a (101)-oriented BeAg2I4 surface in I-42m (5.6 Å slab) was studied in HSE06, where its calculated band gap equals 3.98 eV.
Within HSE06, BaAu2SnSb in I-4m2 is found to have a calculated band gap of 0.00 eV.
a (10-10)-oriented Sc2SbSe surface in R-3m (10.2 Å slab) was studied in HSE06, where its calculated band gap equals 0.00 eV.
Within mBEEF, a (10-10) surface slab of AlSiO3 (about 8 Å thick, orientation given in the ordered crystal's axes, with sulfur in place of the outermost oxygen) is found to have a calculated band gap of 3.59 eV.
Within PBEsol, Zr2TiNbN4 in P-6m2 is found to have a calculated band gap of 0.00 eV.
Within r2SCAN+SOC, a (100)-oriented CaAuCuGe2 surface in I-4m2 (8.5 Å slab) is found to have a calculated band gap of 0.00 eV.
The (100) surface of Pd4Cu5 in I4/mmm (8.0 Å film) was studied in HSE06, where its calculated band gap equals 0.00 eV.
a (001)-oriented YZr4N4 surface in I4/m (4.5 Å slab) was studied in WC, where its calculated band gap equals 0.00 eV.